DFT results

As measured, undoped CoAsS (cobaltite, Pca21) has a band gap of 0.75 eV (298 K). Calculations on Ge substituting for As in CoAsS (space group Pca21) (1 in 8) with PBEsol yield a calculated widest gap near the Fermi level of 0.636 eV and a calculated gap between filled and empty levels of 0.000 eV.
Calculations on Cr5Rh (space group P4/mmm) with PBEsol+DMFT yield a largest lasting moment of a d shell in the paramagnet of 1.432 μB and a largest instantaneous moment of a d shell of 2.525 μB.
Calculations on a slab model of the (110) surface of MgZrZn2 (about 12 Å thick, with Hf for the outermost Mg) with r2SCAN yield a density of states within about 0.2 eV of the Fermi level of 0.614 states/eV per atom.
Calculations on MoPt2Si2Ge (space group Pmc21) with PBEsol yield an elastic Debye temperature of 391.6 K.
With r2SCAN, we obtain for V3Mn2Al2 (space group R-3m) (remark: doubtful) a volume of 13.5 Å³ per atom.
With r2SCAN, we obtain for substitutional Zn on the Mg site (ZnMg) in MgTi (space group P4/nmm) (1 in 18) a substitution energy of -0.29 eV.
Experimentally, Zr2Si (tetragonal, I4/mcm) has a density of 5.99 g/cm³ (theoretical density). With r2SCAN, we obtain for Zr2Si (space group P-62m) a lattice constant a of 7.382 Å, a lattice constant c of 3.782 Å, a density of 5.876 g/cm³, a mean distance to the nearest neighbour of 2.787 Å and a shortest distance between two atoms of 2.675 Å.
With HSE06, we obtain for substitutional Ta on the Mg site (TaMg) in wurtz-stannite MgCu2SiS4 (1 in 4) a substitution energy of 4.23 eV.
With LDA, we obtain for the (100) face of Sc5Bi (space group Cmmm) (8.9 Å film) a work function of 2.69 eV.
With vdW-DF2, we obtain for substitutional As on the P site (AsP) in BaSiP2O8 (space group C2/m) (1 in 8) (remark: doubtful: it includes the strain energy of another functional's geometry) a substitution energy of 4.74 eV.
With r2SCAN, we obtain for a neutral vacancy on the Pd sublattice (VPd) in YPdAl5 (space group P4/mmm) (28-atom cell, from the pure elements) a defect formation energy of 3.34 eV.
With HLE16, we obtain for Tl2ReCl2Br4 (space group C2/m) (remark: not the ground state) a calculated band gap of 1.99 eV.
Calculations on substitutional Hg on the In site (HgIn) in Bi2Te3-type In2Te3 (space group R-3m) (1 in 14) with rVV10 yield a lattice constant a of 4.400 Å, a lattice constant c of 28.65 Å, a mean distance from the doped site to its 6 nearest neighbours of 3.111 Å and a change in volume per atom of -0.531 %.
Calculations on a neutral Ni-on-Cu antisite (next to 12 Cu and 1 Ni) in NiAg2Cu4 (space group I4mm) (35-atom cell) with HISS yield a density of states within about 0.4 eV of the Fermi level of 0.223 states/eV per atom.
Calculations on the (110) face of Sc3MnNi2 (space group P4/mmm) (8.8 Å film) with HSE06 yield a net moment of 0.63 μB per atom.
With HSE06, we obtain for the (100) face of LaAgOSe (space group P4/nmm) (8.2 Å film) an electron affinity of 2.32 eV.
With MACE-MPA-0 (machine-learned potential), we obtain for substitutional Zr on the Sn site (ZrSn) in fluorite-type PtSn2 (1 in 16) a substitution energy of -1.31 eV.
With r2SCAN+rVV10, we obtain for substitutional Ni on the Hg site (NiHg) in zinc-blende HgS (1 in 16) a largest spin moment on one atom of 1.289 μB.
Calculations on Bi2S2Te (space group Fmmm) with rMS-RPBEl yield a density of states within about 0.4 eV of the Fermi level of 0.478 states/eV per atom.
Calculations on Ti2TaMoPt4Al8 (space group Fmm2) with HSE06 (remark: doubtful: it includes the strain energy of another functional's geometry) yield an energy of mixing from TiMoPt2Al4 and TiTaPt2Al4 in the Pmm2 structure of -2.411 meV/atom.
Calculations on Y2PtAl6Ge4 (space group R-3m) with BEEF-vdW yield a density of states within about 0.4 eV of the Fermi level of 0.237 states/eV per atom.
With r2SCAN, we obtain for Mo3W (space group Fm-3m) a volume of 15.7 Å³ per atom.
Calculations on substitutional Pb on the Ge site (PbGe) in A15 Nb3Ge (1 in 8) with r2SCAN yield a substitution energy of 1.49 eV.
With PBEsol, we obtain for the (110) face of Fe5Co2Pt2Ni (space group P4mm) (7.6 Å film) a surface energy of 2.59 J/m².